Task: estimate the r2SCAN result for Mo at the Ir(111)/TiN(111) coincidence interface with Ti-terminated TiN (one impurity atom per 1.02 nm², near-coincidence match of 16:13 surface cells, in-plane rotation 13.9°, misfit accommodated by straining TiN 0.8% and 0.8%) (remark: not checked against measurements; an idealized interface, with no sites tried inside the TiN; the conductor would break within itself first).
Answer: free-surface segregation energy from a substitutional site in bulk Ir (negative if bound) (solute on the TiN fracture surface) 3.25 eV

Task: estimate the r2SCAN result for Cu segregant at the coincidence interface between Ir(111) and β-Si3N4(0001) (one impurity atom per 1.60 nm², near-coincidence match of 25:3 surface cells, in-plane rotation 30°, misfit accommodated by straining Si3N4 3.2% and 3.2%) (remark: not checked against measurements; an idealized interface, with no sites tried inside the Si3N4; the fracture surfaces are metastable; includes a transfer of charge that parted faces wouldn't have).
Answer: free-surface segregation energy from a substitutional site in bulk Ir (negative if bound) (solute on the Si3N4 fracture surface) 0.13 eV